compound  functional  formation energy with the atom's chemical potential taken in crystalline Si [eV]  reaction energy ΔE for the diffusion step [eV]
Si migration along O-Si⁴⁺-O at the Si(001)/SiO2 interface (model A, around site 31, Si-O-Si angles 161° and 148°)  HSE06  4.63  -0.870